Simulation summary

the aqueous oxidation of the In-As bond of In(OH)2(H2O)-AsH2 (a cluster model of InAs) by Cl2, 3 further explicit waters, etchant at 1 mol/L, multistep oxidation by LC-ωPBE-D3(BJ)/SMD//B3LYP-D4 (remark: this method missed its lab check; no saddle was found, so a constrained structure stands in for it; in ωB97M-V/SMD it lies below a neighboring minimum, so is no barrier from that side; includes the metal's uptake of water; the metal may hold too few waters) → Gibbs energy of the first transition state relative to the separated reactants (In-Cl forms, As-Cl forms and Cl-Cl breaks, 25 °C) -5.8 kJ/mol
Si-Ge bond oxidation in an aqueous medium with H2O2 as the oxidizing agent (SiGe represented by a Si(OH)3-Ge(GeH3)3 cluster), microsolvated by 3 additional H2O, c(etchant) = 1 mol/L, oxidation in multiple steps by PBE0-D3(BJ)/SMD//B3LYP-D4 (remark: this method missed its lab check; in ωB97M-V/SMD it lies below a neighboring minimum, so is no barrier from that side) → relative Gibbs energy of TS1 (Si-O bond forming and H transfer, 25 °C, separated reactants taken as zero) 65.2 kJ mol⁻¹